crystal & space group & theory & electron density-of-states effective mass [m₀] & effective conduction band density of states (300 K) [cm⁻³] & CB1–CB2 separation [eV] & m$_h$ [m₀] & density-of-states mass m$_d$* for holes [m₀] & effective density of states in the valence band at 300 K [cm⁻³] \\
\hline
trigonal Fr$_2$PtF$_6$ & P$\bar{3}$m1, trigonal & r²SCAN & 10 & 8.2e+20 & 0.00 & 21 & 36 & 5.4e+21 \\